## HgZn2Te3 [C2]
PBEsol results
bulk modulus B0: 44 GPa

## B2NP [P-4m2]
PBEsol results
bulk modulus B0: 232 GPa

## Ag4TiGeS6 [P1]
PET-OMAD-S (machine-learned potential) results
bulk modulus B0: 53 GPa

## Ag2H6N2IBr [Pm]
PET-MAD-S 1.6 (machine-learned potential) results
bulk modulus B0: 10 GPa

## Cs2SrZn2S4 [C2/m]
PET-OMAD-S+D3(BJ) (machine-learned potential) results
bulk modulus B0: 35 GPa

## RuNi2Al3 [P4/mmm]
PBEsol results
bulk modulus B0: 185 GPa

## GaAl4P5 [I-4]
PET-MAD-S 1.6 (machine-learned potential) results
bulk modulus B0: 80 GPa

## Hf2N2Se [Immm]
PET-OMat-S (machine-learned potential) results
bulk modulus B0: 122 GPa

## Ca4LaY3Zn4 [Cm]
PBEsol results
remark: doubtful: it relaxed to a cell whose proportions differ from the given one's by over 8%
bulk modulus B0: 36 GPa

## Hf3SnH [Pm-3m]
PBEsol results
bulk modulus B0: 129 GPa

## LaPd2Al [R-3m]
HISS results
bulk modulus B0: 89 GPa

## Cd4Zn3S5Te2 [R3m]
Stillinger-Weber (force field) results
bulk modulus B0: 78 GPa

## Ba2LuPO6 [Fm-3m]
PBEsol results
bulk modulus B0: 170 GPa

## Li3Nb2VCo3Al3 [Imm2]
revPBE0 results
bulk modulus B0: 156 GPa

## ZnZr2N [R3m]
PBEsol results
bulk modulus B0: 134 GPa

## KSnBrI2 [P21/m]
rVV10 results
bulk modulus B0: 14 GPa